Simulation summary

R-3c Al2O3(0001) on R-3 MgPdF6(0001), fit 2 | r²SCAN+rVV10 with HSE06 band edges | valence offset (film less substrate) 2.16 eV | conduction offset (film less substrate) 6.12 eV
Pm-3m Rb3AuO(100) on I41/amd TiO2(112) | r²SCAN+rVV10 with HSE06 band edges | valence offset (film less substrate) 2.86 eV | conduction offset (film less substrate) 0.240 eV
F-43m CdTe(110) on I4/mmm Sr4As2O(001), fit 2 | r²SCAN+rVV10 with HSE06 band edges | valence offset (film less substrate) -0.149 eV | conduction offset (film less substrate) -0.606 eV
GaP(100) grown on K₂HgO₂(001) | r²SCAN+rVV10 with HSE06 band edges | valence offset (film less substrate) 2.52 eV | conduction offset (film less substrate) 1.45 eV
B₆O(01-12) grown on rhombohedral Ga₂O₃(01-12) | r²SCAN+rVV10 with HSE06 band edges | valence offset (film less substrate) 4.01 eV | conduction offset (film less substrate) 2.18 eV
trigonal Si₃N₄(10-10) grown on HfGeO₄(103) | r²SCAN+rVV10 with HSE06 band edges | valence offset (film less substrate) 1.54 eV | conduction offset (film less substrate) 1.44 eV
La₃TaO₇(100) grown on MoO₃(100) | r²SCAN+rVV10 with HSE06 band edges | valence offset (film less substrate) 2.21 eV | conduction offset (film less substrate) 3.94 eV
RbDyS₂(11-20) grown on Ca₂Ge(001) | r²SCAN+rVV10 with HSE06 band edges (remark: 4f levels left out) | valence offset (film less substrate) -3.08 eV | conduction offset (film less substrate) -0.639 eV
tetragonal ZrO₂(001) grown on triclinic HfZrO₄(001) [baddeleyite (001)] | r²SCAN+rVV10 with HSE06 band edges | valence offset (film less substrate) -0.594 eV | conduction offset (film less substrate) -0.270 eV
trigonal La₂O₃(0001) grown on RbErS₂(0001) | r²SCAN+rVV10 with HSE06 band edges (remark: 4f levels left out) | valence offset (film less substrate) -3.86 eV | conduction offset (film less substrate) -1.75 eV
RbH(110) grown on CdSnP₂(110), coincidence cell 2 | r²SCAN+rVV10 with HSE06 band edges | valence offset (film less substrate) -1.66 eV | conduction offset (film less substrate) 1.04 eV
LaYO₃(001) grown on Xe(110) | r²SCAN+rVV10 with HSE06 band edges | valence offset (film less substrate) 2.91 eV | conduction offset (film less substrate) 2.29 eV